1. monoclinic Ga3Bi3TeSe5 (space group Cm, #8): r2SCAN+SOC (remark: doubtful: it includes the strain energy of another functional's geometry) E_mix (ref. GaBiTe2 and GaBiSe2, both R-3m) 8.147 meV/atom